Simulation summary

With rev-vdW-DF2, we obtain for a bilayer of α-In2Se3-type In2S3 (fourfold side up) on α-In2Se3-type In2S3 (fourfold side down) in AbBcA BaCcB stacking (at +4% biaxial strain, sites lettered from the bottom, anions in capitals) (remark: not checked against measurements) a vdW gap d_vdW (atomic plane to atomic plane) of 2.784 Å, an out-of-plane potential difference (top minus bottom, in vacuum) of -8.3 mV, a rigid-layer shear mode frequency of 17.7 cm-1, an interlayer breathing frequency ω_LB in the rigid-layer model of 26.9 cm-1 and a difference in mean electrostatic potential at the atomic sites (upper layer minus lower) of -7.1 mV.